Simulation summary

We ran LAK on r2SCAN geometries on an O atom (bonded to 1 In, 1 Ga and 1 Zn; 3.66 Å from the defect) at an O vacancy (charge 0; the missing O was bonded to 1 Ga and 2 Zn; nearest metals Ga at 1.4 Å, Zn at 1.8 Å, Ga at 2.9 Å, Zn at 3.1 Å and Ga at 3.8 Å) in amorphous InGaZnO4 of low density (5.53 g/cm³) (remark: such values missed their lab check; a learned potential made the glass) and found that its quadrupole coupling C_Q of ¹⁷O is 3.72 MHz.
When an O atom (bonded to 3 In and 1 Zn at 2.02 to 2.52 Å) in amorphous oxide with a metal composition of In:Ga:Zn = 2:1:1 (defect-free, quenched sample 2) is calculated with HSE06 on r2SCAN geometries (remark: such values missed their lab check; a learned potential made the glass), the quadrupole coupling C_Q of ¹⁷O is 3.44 MHz.
When an O atom (bonded to 1 In, 2 Ga and 1 Zn at 1.94 to 2.25 Å) in amorphous oxide with a metal composition of In:Ga:Zn = 3:1:1 (defect-free, quenched sample 1) is calculated with LAK on r2SCAN geometries (remark: such values missed their lab check; a learned potential made the glass), the quadrupole coupling C_Q of ¹⁷O is 1.47 MHz.
We ran HSE06 on r2SCAN geometries on an O atom (bonded to 2 In and 1 Ga; 2.94 Å from the defect) at interstitial H (charge +1; as a hydroxyl; nearest metals In at 2.5 Å, In at 2.7 Å, In at 2.7 Å, In at 2.9 Å and In at 3.2 Å) in indium gallium oxide (amorphous, 3 In per 1 Ga) (remark: such values missed their lab check; a learned potential made the glass) and found that its quadrupole coupling C_Q of ¹⁷O is 5.79 MHz.
We ran LAK on r2SCAN geometries on an O atom (bonded to 2 In and 2 Zn; 3.16 Å from the defect) at an O vacancy (charge +2; the missing O was bonded to 1 In and 3 Zn; nearest metals Zn at 2.0 Å, Zn at 2.0 Å, Zn at 2.3 Å, In at 2.7 Å and In at 3.3 Å) in indium zinc oxide (amorphous, 2 In per 1 Zn) (remark: such values missed their lab check; a learned potential made the glass) and found that its quadrupole coupling C_Q of ¹⁷O is 0.86 MHz.